Computed values

An O atom (bonded to 2 Ga and 1 Zn; 1.61 Å from the defect) at an O vacancy holding two H (charge +2; as one H on metal and a hydroxyl; the missing O was bonded to 1 Ga and 2 Zn; nearest metals Ga at 1.8 Å, Zn at 2.5 Å, Zn at 2.8 Å, In at 3.1 Å and Ga at 3.7 Å) in amorphous InGaZnO4 of low density (4.75 g/cm³) was studied in r2SCAN (remark: such values missed their lab check; a learned potential made the glass), where its ¹⁷O quadrupolar coupling constant C_Q equals 3.91 MHz and its EFG tensor asymmetry equals 0.31.